Simulation summary

## Li2InPb (Fm-3m)
DFT-PBE results
Drude plasma energy (mean over directions): 7.854 eV
resistivity times mean free path, ρλ (mean over directions): 10.01 10⁻¹⁶ Ω m²

## InBiS2 (P3m1)
DFT-PBE results
lowest optical phonon at the zone centre (negative if imaginary): 35.07 cm⁻¹

## TaNBr (P-3m1), +1.5% (0001) biaxial strain
PBE+D3(BJ) results
density of states within about 0.4 eV of the Fermi level: 0.534 states/eV per atom
energy relative to the unstrained cell: 8.003 meV/atom
mean in-plane stress, positive in tension: 4.787 GPa

## CdSnO2 (I4mm)
PBE+D3(BJ) results
lowest optical phonon at the zone centre (negative if imaginary): 116.6 cm⁻¹

## CoCrTe4 (P21/c)
PET-OMat-S (machine-learned potential) results
volume: 22.2 Å³ per atom

## HgZnTe2 (P-4m2)
DFT-PBEsol results
shear modulus (Hill average): 18.23 GPa
Young's modulus (Hill average): 48.35 GPa
elastic constant C11: 74.81 GPa
elastic constant C12: 24.98 GPa
elastic constant C13: 38.90 GPa
elastic constant C33: 61.61 GPa

## Cd4SSe2Te (Pm)
PBEsol+D3(BJ) results
remark: doubtful: the gap is so narrow that the bands may be crossed or inverted
calculated smallest direct gap: 0.131 eV

## TaMoS4 (P-6m2), +1% biaxial strain in the (0001) plane
optB88-vdW results
volume: 19.4 Å³ per atom